Calculated properties

| Crystal | Symmetry | System | Method | Remark | Result |
|---|---|---|---|---|---|
| ordered Hf0.5Zr0.5O2 | P-1 | P on the Hf site (P_Hf), ordered phase of the alloy | HSE06 | the host's gap may be too narrow; this method missed its lab check | (+/−) defect level above the top of the valence band 3.28 eV; (+/−) defect level below the bottom of the conduction band 2.17 eV |
| B-Ta2O5 | C2/c | interstitial Ag | G0W0 from r2SCAN + r2SCAN relaxation energies | a lower state may be missing; less sure for a partly filled d or f shell; the host's gap is unsure; not converged with the cell's size; not checked against measurements | (2+/+) defect level above the top of the valence band 1.10 eV |